Relaxed structures from a DFT study of a Si dangling bond (backed by three C) near the interface of SiO2 on the polar faces of 4H-SiC

They can include metastable forms and reference structures, such as a clean host or a free molecule. Learned potentials proposed many of the starting structures, and made any amorphous part.

A reaction's end (C91H10O63SSi120), relaxed in r2SCAN:
285
Lattice="11.0972 0 0 -0.4268 11.089 0 -0.8096 0.6209 25.9901" pbc="T T T"
C 4.067 4.633 0.516
C 4.932 1.634 0.63
C 3.169 7.626 0.613
C 10.849 0.113 0.746
C 7.958 1.043 0.719
C 1.886 2.385 0.743
C 0.97 5.303 0.711
C 6.157 6.865 0.689
C 8.275 9.028 0.689
C 2.315 10.562 0.74
C 10.011 3.053 0.768
C 7.032 3.892 0.765
C 9.182 6.069 0.796
C 0.181 8.291 0.785
C 5.3 9.816 0.768
Si 3.626 2.896 1.226
Si 2.752 5.854 1.159
Si 6.594 2.177 1.333
Si 5.741 5.132 1.292
Si 7.852 7.323 1.339
Si 4.875 8.086 1.32
Si 1.893 8.82 1.325
Si 7.03 10.323 1.254
Si 4.031 11.043 1.345
Si 1.457 0.663 1.362
Si 0.603 3.581 1.366
Si 8.736 4.32 1.374
Si -0.227 6.587 1.418
Si 9.982 9.501 1.362
Si 9.63 1.367 1.477
C 2.746 5.846 3.112
C 1.464 0.671 3.242
C 6.59 2.154 3.22
C 3.616 2.899 3.151
C 0.615 3.612 3.245
C 8.732 4.359 3.246
C 5.727 5.114 3.187
C 7.872 7.321 3.22
C 4.874 8.074 3.202
C 1.901 8.808 3.214
C 9.996 9.524 3.243
C 7.03 10.314 3.175
C 4.03 11.038 3.224
C 9.598 1.39 3.312
C -0.226 6.575 3.272
Si 6.167 0.432 3.845
Si 3.18 1.18 3.842
Si 5.306 3.389 3.83
Si 2.336 4.128 3.806
Si 7.436 5.597 3.843
Si 4.444 6.343 3.811
Si 1.492 7.075 3.836
Si 6.587 8.574 3.822
Si 3.602 9.309 3.848
Si 0.205 1.898 3.904
Si 8.295 2.635 3.874
Si 10.441 4.847 3.876
Si 9.578 7.807 3.874
Si 0.614 10.029 3.864
Si 8.722 10.754 3.882
C 6.164 0.422 5.737
C 3.177 1.176 5.744
C 5.307 3.384 5.73
C 2.336 4.129 5.718
C 7.437 5.599 5.734
C 4.447 6.346 5.715
C 1.486 7.077 5.732
C 6.584 8.569 5.721
C 3.601 9.306 5.742
C 0.194 1.902 5.778
C 8.292 2.636 5.754
C 10.436 4.854 5.755
C 9.579 7.811 5.756
C 0.615 10.034 5.758
C 8.718 10.76 5.763
Si 5.724 5.114 6.35
Si 1.474 0.673 6.388
Si 9.572 1.401 6.374
Si 6.581 2.143 6.364
Si 3.605 2.897 6.372
Si 0.632 3.633 6.369
Si 8.722 4.365 6.362
Si 2.754 5.848 6.368
Si -0.223 6.582 6.36
Si 7.858 7.332 6.351
Si 4.878 8.07 6.356
Si 1.901 8.802 6.375
Si 10.004 9.536 6.386
Si 7.01 10.283 6.381
Si 4.031 11.029 6.372
C 9.569 1.4 8.247
C 6.576 2.136 8.246
C 0.633 3.636 8.247
C 8.723 4.364 8.238
C 5.719 5.116 8.234
C -0.222 6.588 8.237
C 7.853 7.339 8.226
C 1.469 0.678 8.277
C 3.604 2.892 8.271
C 2.748 5.848 8.266
C 4.878 8.069 8.251
C 1.898 8.803 8.265
C 10.002 9.543 8.27
C 7.008 10.287 8.273
C 4.027 11.026 8.266
Si 10.03 3.115 8.848
Si 6.987 3.866 8.836
Si 9.152 6.12 8.82
Si 7.866 0.926 8.908
Si 4.878 1.657 8.917
Si 1.897 2.409 8.914
Si 4.023 4.617 8.904
Si 1.042 5.352 8.904
Si 6.155 6.837 8.878
Si 3.179 7.571 8.902
Si 0.188 8.308 8.891
Si 8.288 9.053 8.894
Si 5.302 9.79 8.905
Si 2.323 10.532 8.897
Si -0.674 11.274 8.899
C 10.04 3.104 10.71
C 6.979 3.86 10.69
C 9.146 6.129 10.666
C 7.867 0.933 10.821
C 4.876 1.654 10.834
C 1.891 2.419 10.819
C 4.021 4.617 10.811
C 1.036 5.351 10.817
C 6.154 6.836 10.775
C 3.181 7.573 10.81
C 0.182 8.304 10.782
C 8.285 9.053 10.79
C 5.302 9.79 10.809
C 2.318 10.537 10.784
C -0.681 11.283 10.791
Si 8.73 4.367 11.125
Si 1.459 0.686 11.397
Si 6.59 2.175 11.447
Si 5.753 5.098 11.385
Si 2.747 5.849 11.449
Si -0.279 6.566 11.394
Si 7.868 7.306 11.385
Si 4.892 8.067 11.447
Si 1.888 8.814 11.393
Si 10.002 9.552 11.391
Si 7.011 10.289 11.432
Si 9.575 1.438 11.454
Si 3.597 2.896 11.465
Si 0.586 3.633 11.474
Si 4.016 11.009 11.453
C 8.765 4.366 12.847
C 1.462 0.683 13.256
C 5.784 5.089 13.261
C -0.31 6.547 13.29
C 7.879 7.278 13.283
C 1.878 8.816 13.269
C 10.003 9.57 13.265
C 7.01 10.29 13.323
C 9.567 1.466 13.437
C 6.595 2.19 13.384
C 3.59 2.9 13.387
C 0.558 3.637 13.437
C 2.757 5.863 13.383
C 4.907 8.067 13.388
C 4.015 10.991 13.374
Si 7.601 5.434 13.792
Si 1.39 7.096 13.824
Si 9.575 7.825 13.837
Si 3.156 1.151 13.931
Si 8.323 2.902 13.878
Si 4.54 6.316 13.923
Si 0.607 10.056 13.875
Si 8.717 10.792 13.931
Si 6.159 0.439 13.954
Si 0.213 1.885 13.994
Si 5.315 3.427 13.972
Si 2.291 4.138 14.011
Si 10.189 4.817 13.994
Si 6.649 8.536 13.956
Si 3.561 9.24 13.992
C 8.539 4.388 15.153
H 1.105 7.382 15.247
O 9.522 7.954 15.476
O 0.684 10.207 15.53
O 6.042 0.412 15.575
O 2.968 1.022 15.567
O 5.372 3.665 15.613
O 2.425 4.178 15.643
O 4.778 6.232 15.552
O 6.969 8.575 15.595
O 3.358 8.998 15.637
O 8.721 10.527 15.566
O 0.431 1.652 15.655
Si 8.467 9.016 16.125
Si 1.544 0.551 16.204
H 8.443 4.4 16.235
S 0.055 5.058 16.341
H 1.602 7.019 16.314
Si 5.082 4.971 16.545
H -0.667 5.997 16.976
O 2.351 6.825 16.962
Si 6.217 0.718 17.135
H 10.434 1.796 17.122
Si 2.208 4.982 17.084
Si 3.156 8.341 17.096
O 7.457 1.733 17.308
O 3.8 4.81 17.514
O 6.237 5.283 17.644
O 4.886 1.429 17.746
O 8.75 8.943 17.693
O 1.681 0.429 17.81
O 4.57 8.114 17.791
O 6.056 10.367 17.86
O 10.032 1.526 17.961
O 2.149 9.135 18.067
Si 8.607 2.127 18.376
O 8.694 3.749 18.501
O 1.617 4.564 18.551
O 8.977 6.461 18.688
Si 5.598 9.029 18.651
Si 8.412 7.968 18.933
Si 1.51 10.363 18.939
O 6.801 8.039 19.061
Si 4.618 2.173 19.166
Si 5.887 5.03 19.244
O 3.059 2.525 19.387
O 5.526 3.462 19.395
Si 8.716 5.044 19.471
O 0.097 10.022 19.63
O 8.164 1.421 19.768
Si 1.976 3.632 19.815
H 4.856 5.908 19.784
O 4.84 9.489 19.985
O 7.246 5.228 20.118
O 2.541 10.694 20.163
O 5.085 1.102 20.276
O 0.603 2.922 20.317
O 9.087 8.577 20.252
O 9.84 4.821 20.604
Si 4.096 10.736 20.674
Si -0.977 9.69 20.798
O 2.511 4.55 21.065
Si 8.673 1.146 21.271
Si -0.502 3.573 21.323
O 9.273 10.974 21.295
O 9.507 2.463 21.729
O 1.074 6.663 21.77
O -0.192 9.015 22.042
O 7.36 0.902 22.207
O 4.536 10.638 22.227
Si 1.646 5.22 22.263
O 0.367 4.225 22.551
Si 0.207 7.628 22.746
Si 5.628 11.516 23.067
O 9.964 6.805 23.185
O 2.481 5.522 23.612
O 5.212 1.572 23.802
O 1.138 7.928 24.041
O 8.823 4.468 24.085
O 4.111 3.707 24.215
O 2.619 1.589 24.349
O 9.761 2.037 24.307
O 5.073 5.994 24.309
O 3.937 8.19 24.256
O 6.673 8.253 24.264
O 2.387 10.121 24.32
O 8.707 10.379 24.318
O 6.16 10.663 24.318
O -0.003 11.244 24.314
Si 9.585 5.884 24.455
Si 3.683 5.175 24.638
Si 4.074 2.208 24.734
Si 5.318 7.518 24.811
Si 2.442 8.566 24.755
Si 7.317 9.672 24.829
Si 1.497 11.324 24.888
Si 9.631 11.63 24.874
Si 8.792 3.129 25.032
O 7.437 2.15 25.309
O -0.101 5.672 25.271
O 8.543 6.773 25.336
H 0.997 3.018 25.638
H 6.252 4.505 25.66
H -0.649 8.865 25.68
H 4.456 10.446 25.666

A reaction's end (C91H10O63SSi120), relaxed in r2SCAN:
285
Lattice="11.0972 0 0 -0.4268 11.089 0 -0.8096 0.6209 25.9901" pbc="T T T"
C 4.066 4.633 0.496
C 4.934 1.633 0.626
C 3.173 7.624 0.608
C 10.852 0.11 0.744
C 7.962 1.041 0.714
C 1.888 2.382 0.738
C 0.974 5.301 0.707
C 6.16 6.863 0.682
C 8.279 9.025 0.685
C 2.319 10.56 0.736
C 10.015 3.052 0.765
C 7.035 3.89 0.758
C 9.185 6.067 0.793
C 0.185 8.288 0.781
C 5.304 9.814 0.764
Si 3.628 2.896 1.218
Si 2.756 5.852 1.153
Si 7.035 10.32 1.25
Si 6.598 2.175 1.327
Si 5.742 5.13 1.28
Si 7.856 7.32 1.334
Si 4.879 8.084 1.315
Si 1.897 8.817 1.322
Si 4.035 11.041 1.342
Si 1.461 0.661 1.359
Si 0.607 3.579 1.362
Si 8.739 4.318 1.37
Si -0.224 6.585 1.415
Si 9.986 9.498 1.359
Si 9.634 1.364 1.474
C 3.62 2.897 3.143
C 2.751 5.843 3.106
C 1.468 0.668 3.239
C 6.595 2.151 3.214
C 0.619 3.609 3.241
C 8.736 4.356 3.242
C 5.73 5.111 3.178
C 7.876 7.318 3.215
C 4.879 8.071 3.197
C 1.905 8.805 3.21
C 10.001 9.52 3.239
C 7.035 10.311 3.17
C 4.035 11.035 3.22
C 9.602 1.387 3.308
C -0.221 6.572 3.268
Si 6.172 0.429 3.841
Si 3.184 1.177 3.837
Si 5.31 3.386 3.824
Si 2.34 4.125 3.802
Si 7.439 5.594 3.837
Si 4.449 6.34 3.806
Si 1.496 7.072 3.832
Si 6.592 8.571 3.818
Si 3.607 9.305 3.845
Si 0.21 1.895 3.9
Si 8.299 2.633 3.87
Si 10.445 4.844 3.872
Si 9.582 7.804 3.87
Si 0.619 10.026 3.86
Si 8.726 10.751 3.879
C 6.17 0.418 5.734
C 3.183 1.172 5.738
C 5.312 3.38 5.724
C 2.341 4.125 5.713
C 7.442 5.596 5.728
C 4.453 6.342 5.71
C 1.492 7.073 5.728
C 6.59 8.566 5.718
C 3.606 9.302 5.738
C 0.199 1.897 5.774
C 8.297 2.633 5.75
C 10.441 4.85 5.751
C 9.584 7.808 5.752
C 0.62 10.029 5.755
C 8.724 10.756 5.76
Si 5.73 5.11 6.345
Si 7.864 7.328 6.348
Si 1.48 0.669 6.384
Si 9.578 1.397 6.371
Si 6.587 2.139 6.36
Si 3.611 2.892 6.367
Si 0.637 3.629 6.364
Si 8.727 4.362 6.359
Si 2.76 5.844 6.364
Si -0.218 6.579 6.356
Si 4.884 8.066 6.353
Si 1.906 8.798 6.371
Si 10.009 9.532 6.383
Si 7.015 10.279 6.379
Si 4.036 11.025 6.369
C 9.574 1.395 8.243
C 6.583 2.132 8.242
C 0.639 3.631 8.242
C 8.729 4.361 8.236
C 5.727 5.112 8.228
C -0.216 6.585 8.233
C 7.86 7.335 8.224
C 4.885 8.065 8.248
C 1.476 0.672 8.273
C 3.61 2.886 8.264
C 2.755 5.843 8.261
C 1.904 8.799 8.262
C 10.009 9.538 8.267
C 7.013 10.283 8.271
C 4.033 11.021 8.263
Si 10.035 3.111 8.842
Si 6.994 3.862 8.834
Si 9.159 6.116 8.82
Si 7.871 0.922 8.904
Si 4.884 1.652 8.913
Si 1.903 2.404 8.908
Si 4.032 4.61 8.896
Si 1.047 5.348 8.898
Si 6.162 6.832 8.876
Si 3.186 7.567 8.898
Si 0.194 8.303 8.89
Si 8.294 9.048 8.892
Si 5.307 9.785 8.903
Si 2.329 10.526 8.896
Si -0.668 11.27 8.895
C 10.045 3.1 10.703
C 6.987 3.855 10.69
C 9.157 6.125 10.669
C 7.872 0.928 10.818
C 4.884 1.647 10.83
C 1.898 2.414 10.812
C 4.035 4.608 10.798
C 1.042 5.346 10.808
C 6.162 6.831 10.774
C 3.188 7.569 10.804
C 0.189 8.299 10.783
C 8.292 9.049 10.789
C 5.307 9.785 10.807
C 2.324 10.529 10.785
C -0.675 11.279 10.786
Si 8.737 4.363 11.123
Si 1.465 0.68 11.395
Si 9.581 1.433 11.447
Si 6.596 2.17 11.446
Si 5.761 5.094 11.386
Si 2.759 5.839 11.431
Si -0.266 6.563 11.402
Si 7.876 7.301 11.386
Si 4.897 8.062 11.445
Si 1.894 8.805 11.401
Si 10.009 9.55 11.389
Si 7.016 10.284 11.431
Si 3.606 2.89 11.456
Si 0.591 3.629 11.461
Si 4.022 11.002 11.453
C 8.771 4.359 12.846
C 1.468 0.678 13.254
C 5.795 5.087 13.27
C 2.776 5.841 13.333
C -0.291 6.546 13.306
C 7.891 7.273 13.285
C 1.881 8.803 13.28
C 10.01 9.57 13.262
C 7.014 10.285 13.321
C 9.572 1.461 13.427
C 6.599 2.187 13.388
C 3.597 2.892 13.376
C 0.561 3.632 13.421
C 4.912 8.059 13.388
C 4.02 10.985 13.377
Si 7.616 5.43 13.796
Si 9.588 7.826 13.84
Si 3.161 1.148 13.927
Si 8.332 2.892 13.873
Si 4.532 6.306 13.912
Si 1.43 7.067 13.852
Si 0.614 10.049 13.881
Si 8.721 10.79 13.926
Si 6.163 0.434 13.957
Si 0.216 1.883 13.981
Si 5.316 3.424 13.972
Si 2.294 4.134 13.977
Si 10.2 4.814 13.981
Si 6.654 8.531 13.955
Si 3.564 9.232 13.993
C 8.579 4.372 15.154
H 1.371 7.181 15.303
O 9.524 7.984 15.469
O 0.687 10.219 15.536
O 6.046 0.41 15.58
O 2.965 1.037 15.564
O 0.419 1.661 15.648
O 5.351 3.67 15.614
O 2.392 4.179 15.606
O 4.696 6.228 15.555
O 6.968 8.579 15.596
O 3.361 8.989 15.637
O 8.715 10.541 15.566
Si 8.465 9.027 16.125
Si 1.542 0.568 16.202
H 8.477 4.393 16.235
S 0.017 5.495 16.42
Si 5.024 4.968 16.546
H 10.358 1.67 17.043
Si 2.142 4.941 17.042
Si 6.211 0.729 17.138
H -0.52 4.451 17.067
Si 3.157 8.37 17.108
O 2.318 6.872 17.239
O 7.435 1.766 17.313
H 1.38 7.102 17.393
O 3.734 4.799 17.503
O 6.183 5.29 17.64
O 4.87 1.424 17.747
O 8.743 8.956 17.694
O 1.663 0.475 17.813
O 4.59 8.155 17.771
O 10.012 1.525 17.936
O 6.076 10.395 17.884
O 2.162 9.208 18.061
Si 8.599 2.141 18.37
O 1.515 4.352 18.433
O 8.722 3.767 18.478
O 8.957 6.475 18.717
Si 5.605 9.051 18.657
Si 8.411 7.985 18.938
Si 1.509 10.417 18.946
O 6.8 8.06 19.081
Si 4.609 2.16 19.173
Si 5.863 5.032 19.244
O 3.049 2.474 19.429
O 5.489 3.468 19.387
Si 8.707 5.053 19.473
O 0.102 10.052 19.636
O 8.17 1.46 19.774
Si 1.928 3.566 19.78
H 4.843 5.917 19.796
O 4.822 9.491 19.984
O 7.23 5.198 20.11
O 2.539 10.731 20.174
O 5.114 1.097 20.274
O 0.57 2.868 20.341
O 9.095 8.602 20.251
O 9.837 4.813 20.599
Si 4.096 10.745 20.679
Si -0.973 9.713 20.802
O 2.448 4.58 20.962
Si 8.666 1.162 21.278
Si -0.517 3.568 21.335
O 9.275 10.999 21.295
O 1.062 6.683 21.746
O 9.479 2.481 21.761
O -0.194 9.033 22.048
O 7.353 0.898 22.203
Si 1.64 5.234 22.212
O 4.529 10.64 22.233
O 0.372 4.237 22.538
Si 0.206 7.64 22.74
Si 5.626 11.514 23.07
O 9.967 6.811 23.182
O 2.51 5.52 23.544
O 5.216 1.572 23.807
O 1.147 7.922 24.031
O 8.833 4.468 24.082
O 4.108 3.704 24.205
O 2.621 1.586 24.346
O 9.775 2.038 24.311
O 5.08 5.992 24.297
O 3.941 8.186 24.25
O 6.678 8.251 24.258
O 2.39 10.119 24.315
O 8.709 10.38 24.313
O 6.161 10.659 24.317
O 0 11.238 24.312
Si 9.592 5.886 24.451
Si 3.683 5.177 24.61
Si 4.074 2.207 24.733
Si 5.324 7.515 24.805
Si 2.447 8.564 24.75
Si 7.321 9.67 24.826
Si 1.5 11.321 24.885
Si 9.635 11.628 24.873
Si 8.8 3.128 25.029
O 7.446 2.146 25.303
O -0.093 5.672 25.265
O 8.55 6.772 25.333
H 0.997 3.014 25.633
H 6.256 4.5 25.653
H -0.646 8.863 25.676
H 4.46 10.445 25.662

A reaction's end (C91H10O63SSi120), relaxed in r2SCAN:
285
Lattice="11.0972 0 0 -0.4268 11.089 0 -0.8096 0.6209 25.9901" pbc="T T T"
C 4.064 4.635 0.496
C 4.932 1.634 0.625
C 3.171 7.626 0.607
C 10.85 0.112 0.744
C 7.96 1.043 0.713
C 1.885 2.384 0.738
C 0.972 5.303 0.706
C 6.158 6.864 0.681
C 8.277 9.027 0.685
C 2.316 10.562 0.736
C 10.012 3.054 0.764
C 7.032 3.891 0.757
C 9.183 6.069 0.792
C 0.182 8.29 0.781
C 5.302 9.816 0.763
Si 3.625 2.898 1.217
Si 2.754 5.854 1.152
Si 7.032 10.322 1.249
Si 6.596 2.176 1.327
Si 5.74 5.131 1.28
Si 7.854 7.322 1.334
Si 4.877 8.086 1.314
Si 1.894 8.819 1.321
Si 4.032 11.043 1.341
Si 1.458 0.663 1.359
Si 0.605 3.581 1.362
Si 8.737 4.319 1.369
Si -0.226 6.587 1.414
Si 9.983 9.5 1.359
Si 9.632 1.366 1.473
C 3.618 2.899 3.143
C 2.748 5.845 3.106
C 1.466 0.67 3.238
C 6.593 2.152 3.214
C 0.617 3.611 3.24
C 8.734 4.358 3.241
C 5.728 5.113 3.177
C 7.874 7.32 3.215
C 4.876 8.072 3.197
C 1.903 8.806 3.21
C 9.998 9.522 3.239
C 7.032 10.313 3.17
C 4.033 11.037 3.22
C 9.6 1.389 3.308
C -0.224 6.573 3.267
Si 6.169 0.43 3.84
Si 3.182 1.179 3.836
Si 5.308 3.388 3.823
Si 2.338 4.127 3.801
Si 7.437 5.596 3.837
Si 4.447 6.342 3.805
Si 1.494 7.073 3.831
Si 6.59 8.572 3.817
Si 3.604 9.307 3.844
Si 0.208 1.897 3.899
Si 8.297 2.634 3.869
Si 10.443 4.846 3.872
Si 9.58 7.806 3.87
Si 0.617 10.027 3.86
Si 8.724 10.752 3.878
C 6.167 0.42 5.733
C 3.18 1.174 5.738
C 8.295 2.635 5.75
C 5.31 3.382 5.723
C 2.339 4.127 5.713
C 7.44 5.598 5.727
C 4.451 6.344 5.709
C 1.489 7.075 5.727
C 6.587 8.567 5.717
C 3.604 9.304 5.738
C 0.197 1.899 5.774
C 10.439 4.852 5.75
C 9.581 7.809 5.752
C 0.618 10.031 5.754
C 8.721 10.757 5.759
Si 5.728 5.112 6.344
Si 7.862 7.33 6.348
Si 1.477 0.671 6.384
Si 9.575 1.398 6.37
Si 6.584 2.141 6.36
Si 3.608 2.894 6.366
Si 0.635 3.631 6.364
Si 8.724 4.364 6.358
Si 2.758 5.846 6.363
Si -0.22 6.581 6.356
Si 4.881 8.068 6.352
Si 1.903 8.8 6.371
Si 10.007 9.534 6.382
Si 7.013 10.281 6.378
Si 4.034 11.027 6.368
C 9.572 1.397 8.243
C 6.58 2.134 8.242
C 0.637 3.633 8.241
C 8.727 4.363 8.235
C 5.725 5.114 8.227
C -0.218 6.586 8.232
C 7.858 7.336 8.224
C 4.883 8.066 8.247
C 1.473 0.674 8.272
C 3.608 2.888 8.263
C 2.753 5.845 8.261
C 1.901 8.801 8.261
C 10.006 9.54 8.267
C 7.011 10.285 8.27
C 4.031 11.022 8.262
Si 10.033 3.113 8.842
Si 6.991 3.864 8.833
Si 9.157 6.118 8.819
Si 7.869 0.924 8.903
Si 4.882 1.653 8.912
Si 1.901 2.406 8.907
Si 4.03 4.612 8.896
Si 1.045 5.35 8.898
Si 6.16 6.834 8.875
Si 3.183 7.569 8.898
Si 0.192 8.305 8.89
Si 8.292 9.05 8.892
Si 5.305 9.787 8.902
Si 2.327 10.528 8.895
Si -0.67 11.271 8.894
C 10.043 3.101 10.703
C 6.985 3.857 10.689
C 9.155 6.127 10.668
C 7.87 0.93 10.817
C 4.881 1.649 10.829
C 1.896 2.415 10.811
C 4.033 4.61 10.797
C 1.04 5.348 10.807
C 6.159 6.832 10.773
C 3.186 7.57 10.804
C 0.187 8.301 10.782
C 8.289 9.05 10.788
C 5.305 9.786 10.806
C 2.321 10.531 10.784
C -0.677 11.281 10.786
Si 8.735 4.365 11.122
Si 1.463 0.682 11.394
Si 9.578 1.434 11.446
Si 6.594 2.172 11.445
Si 5.759 5.096 11.385
Si 2.756 5.84 11.43
Si -0.268 6.565 11.401
Si 7.874 7.303 11.385
Si 4.895 8.063 11.444
Si 1.891 8.807 11.4
Si 10.007 9.551 11.389
Si 7.014 10.286 11.43
Si 3.604 2.892 11.455
Si 0.589 3.63 11.46
Si 4.02 11.004 11.452
C 8.768 4.361 12.845
C 1.465 0.679 13.253
C 5.793 5.088 13.269
C 2.774 5.843 13.332
C -0.293 6.548 13.305
C 7.888 7.275 13.284
C 1.879 8.805 13.279
C 10.008 9.572 13.261
C 7.012 10.287 13.32
C 9.57 1.463 13.426
C 6.597 2.188 13.387
C 3.594 2.894 13.375
C 0.559 3.634 13.42
C 4.91 8.061 13.387
C 4.018 10.986 13.376
Si 7.613 5.431 13.795
Si 9.586 7.828 13.839
Si 3.159 1.15 13.926
Si 8.329 2.894 13.872
Si 4.53 6.308 13.912
Si 1.428 7.069 13.851
Si 0.612 10.051 13.88
Si 8.719 10.791 13.925
Si 6.161 0.436 13.956
Si 0.214 1.885 13.98
Si 5.314 3.426 13.971
Si 2.291 4.136 13.976
Si 10.197 4.816 13.979
Si 6.652 8.532 13.954
Si 3.562 9.233 13.992
C 8.577 4.373 15.153
H 1.368 7.186 15.302
O 9.522 7.985 15.468
O 0.684 10.221 15.535
O 6.044 0.412 15.579
O 2.963 1.038 15.564
O 0.417 1.663 15.648
O 5.349 3.67 15.613
O 2.391 4.182 15.605
O 4.695 6.229 15.554
O 6.966 8.58 15.595
O 3.359 8.991 15.636
O 8.713 10.543 15.565
Si 8.463 9.029 16.124
Si 1.54 0.57 16.202
H 8.475 4.395 16.234
S 0.016 5.496 16.418
Si 5.023 4.969 16.545
H 10.359 1.674 17.045
Si 2.142 4.943 17.042
Si 6.208 0.731 17.137
H -0.518 4.452 17.067
Si 3.155 8.371 17.107
O 2.316 6.872 17.236
O 7.431 1.769 17.313
H 1.376 7.1 17.382
O 3.733 4.8 17.503
O 6.182 5.29 17.639
O 4.866 1.426 17.744
O 8.742 8.957 17.693
O 1.66 0.477 17.812
O 4.586 8.156 17.77
O 10.008 1.524 17.935
O 6.073 10.397 17.883
O 2.158 9.209 18.059
Si 8.597 2.143 18.368
O 1.514 4.353 18.433
O 8.723 3.769 18.477
O 8.955 6.476 18.716
Si 5.603 9.052 18.656
Si 8.409 7.986 18.937
Si 1.507 10.417 18.944
O 6.798 8.061 19.078
Si 4.606 2.161 19.172
Si 5.862 5.033 19.242
O 3.047 2.474 19.429
O 5.486 3.469 19.387
Si 8.706 5.054 19.471
O 0.1 10.052 19.635
O 8.167 1.462 19.773
Si 1.926 3.567 19.78
H 4.842 5.919 19.793
O 4.821 9.491 19.985
O 7.229 5.198 20.108
O 9.091 8.604 20.25
O 2.537 10.731 20.172
O 5.112 1.097 20.271
O 0.568 2.87 20.34
O 9.835 4.815 20.598
Si 4.095 10.745 20.677
Si -0.976 9.715 20.801
O 2.446 4.582 20.961
Si 8.664 1.164 21.277
Si -0.519 3.57 21.334
O 9.273 11.001 21.293
O 1.06 6.685 21.746
O 9.477 2.483 21.761
O -0.197 9.034 22.047
O 7.35 0.9 22.202
Si 1.638 5.235 22.212
O 4.527 10.643 22.232
O 0.37 4.239 22.537
Si 0.204 7.641 22.74
Si 5.623 11.516 23.07
O 9.965 6.812 23.182
O 2.507 5.522 23.544
O 5.213 1.574 23.805
O 1.145 7.924 24.031
O 8.831 4.47 24.081
O 4.107 3.706 24.205
O 3.938 8.189 24.25
O 2.619 1.588 24.345
O 9.773 2.04 24.31
O 5.077 5.994 24.297
O 6.676 8.253 24.258
O 2.388 10.121 24.315
O 8.706 10.382 24.313
O 6.158 10.661 24.317
O -0.002 11.24 24.312
Si 9.59 5.888 24.451
Si 3.68 5.179 24.61
Si 4.072 2.209 24.732
Si 5.321 7.517 24.804
Si 2.444 8.566 24.75
Si 7.319 9.672 24.826
Si 1.498 11.323 24.885
Si 9.633 11.63 24.872
Si 8.798 3.131 25.028
O 7.444 2.148 25.303
O -0.095 5.674 25.265
O 8.547 6.774 25.332
H 0.995 3.016 25.633
H 6.254 4.502 25.653
H -0.648 8.865 25.676
H 4.457 10.446 25.662
